DFT results

Within r²SCAN, Zr on C's site in 4H-SiC [P63mc] (on the 2a site with 4 Si neighbours at a mean 1.89 Å) (remark: the spin is unsure) is found to have a m_loc(Zr), q = +3, PAW-sphere projection of 0.28 μ_B, a m_loc(Zr), q = +1, PAW-sphere projection of 0.47 μ_B and a m_loc(Zr), q = -1, PAW-sphere projection of 0.43 μ_B.